Q: What does RPBE//rev-vdW-DF2 give for the reaction CH3CNCH3* → CH3NCCH2* + H* on Ru(10-11)?
A: The Ea from the adsorbed reactant is 0.53 eV.

Task: estimate the optB88-vdW//rev-vdW-DF2 result for the reaction Mo((CH3)3CN)(N(CH3)2)2* → Mo(N(CH3)2)2* + (CH3)3CN* on Mo(321) (remark: the same calculation in rev-vdW-DF2 missed its lab check).
Answer: Ea from the adsorbed reactant 0.41 eV